| Crystal | Space group | System | Functional | Remark | Substitution energy [eV] |
|---|---|---|---|---|---|
| Ni4GeSi3 | R3, #146 | Sb substituting for Ge, substituted fraction x = 1/4 | r²SCAN | - | 1.7 |
| HfSnS2Se2 | P3m1, #156 | F substituting for S (next to 3 Hf), substituted fraction x = 1/8 | rVV10 | - | -1.5 |
| In2GaSb2As | Cm, #8 | Mg substituting for Ga, substituted fraction x = 1/6 | LDA | doubtful: it includes the strain energy of another functional's geometry | 0.2 |
| Zn4TeSe3 | P-43m | Li substituting for Zn, 1 in 16 | PBEsol | doubtful: it includes the strain energy of another functional's geometry | -0.2 |
| Bi2Sb2Se3Te3 | - | I substituting for Te (site 2 of 3) in a sheet, substituted fraction x = 1/6 | SevenNet-0+D3(BJ) (machine-learned potential) | - | -0.6 |
| GeSi3C4 | P3m1, #156 | N substituting for C (site 1 of 4), substituted fraction x = 1/16 | PBEsol | - | -0.1 |
| zinc-blende AlAs | F-43m, #216 | Sb substituting for As, substituted fraction x = 1/16 | PBE | - | 0.8 |
| ZnSiN2 | R3m, #160 | Bi substituting for Zn, substituted fraction x = 1/7 | MACE-MPA-0+D3(BJ) (machine-learned potential) | - | 3.1 |
| CaGaGe | P6_3/mmc, #194 | Al substituting for Ge, substituted fraction x = 1/12 | PBE | doubtful: it includes the strain energy of another functional's geometry | 0.4 |
| LiSbSn2O6 | R3, #146 | In substituting for Sn (site 1 of 2), substituted fraction x = 1/6 | rev-vdW-DF2 | - | 0.0 |
| η-MgZn2 | P63/mmc | In substituting for Mg, 1 in 12 | PET-OMAD-S (machine-learned potential) | - | 0.6 |
| 4H-ZnS | - | In substituting for Zn (site 1 of 2), substituted fraction x = 1/16 | MACE-MPA-0 (machine-learned potential) | - | 0.8 |